Q: What does LDA give for a nanosheet of GaTe (+1% equibiaxial in-plane strain)?
A: The ionization potential is 5.4 eV.

Task: estimate the MACE-MPA-0 (machine-learned potential) result for In4Ga3AlN8 (P3m1) (-1.5% biaxial strain in the (11-20) plane).
Answer: energy relative to the unstrained cell 4.706 meV/atom and mean in-plane stress, positive in tension -3.631 GPa

Q: What does CHGNet 0.3.0 (machine-learned potential) give for CaFeOS (Cmc2₁) (biaxially strained by -1% in the (001) plane) (remark: doubtful: it relaxed to a cell whose proportions differ from the given one's by over 8%)?
A: The energy relative to the unstrained cell is 0.656 meV/atom and the mean in-plane stress, positive in tension is -0.607 GPa.

Task: estimate the PBEsol result for InGa3AlP5 (R3m) (+2.25% biaxial strain in the (0001) plane) (remark: doubtful).
Answer: static dielectric constant 13

Q: What does PBEsol give for Li₃NbTe₃S (R3m)?
A: The lattice constant a is 8.650 Å, the lattice constant c is 11.89 Å, the density is 3.418 g/cm³ and the mean distance to the nearest neighbour is 2.454 Å.

Q: What does GLLB-SC give for rutile GeO₂ (P4₂/mnm) (ε_[100] = +1.6%, uniaxial)?
A: The hole mass (harmonic mean over directions) is 1.371 m_e.

Task: estimate the PBEsol result for CrTaO4 (Cmmm) (on the lattice of CrVO4).
Answer: density of states within about 0.2 eV of the Fermi level 0.218 states/eV per atom, spin polarisation near the Fermi level 70.62 % and largest spin moment on one atom 2.533 μB

Task: estimate the PET-OMat-S (machine-learned potential) result for ZrRuPtSi₂ (I-4m2).
Answer: volume 16 Å³ per atom

Task: estimate the PBEsol result for Cs₄SnPI₃ (P-6m2).
Answer: volume 54 Å³ per atom

Q: What does PBEsol give for CuFe (P-6m2) (biaxially strained by -3% in the (10-10) plane)?
A: The lattice constant c is 4.103 Å, the density is 9.103 g/cm³, the mean distance to the nearest neighbour is 2.399 Å, the shortest distance from Cu to its first shell of neighbours is 2.399 Å, the longest distance from Cu to its first shell of neighbours is 2.517 Å and the strain normal to the (10-10) plane is 3.302 %.

Q: What does PBEsol give for Sc2YN3 (P-3m1) (+1% biaxial strain in the (0001) plane)?
A: The theoretical band gap is 0.0 eV.

Q: What does PBEsol give for Pb₂HfSnO₆ (I4/m) (under 8 GPa) (remark: doubtful)?
A: The lattice constant c is 8.168 Å and the mean distance from the Hf site to its 6 nearest neighbours is 2.039 Å.